DFT results

Crystal & Case & Functional & Minimum Mg-Rh internuclear distance [Å] & QTAIM (Bader) atomic charge of the Mg solute [e] & Normal expansion relative to the clean grain boundary [Å] \\
\hline
Mg at the Σ7 (321)[-111] symmetric tilt grain boundary in fcc Rh & substituting for Rh, 1.23 solute atoms per nm² & DFT-r2SCAN & 2.67 & 1.62 & 0.02 \\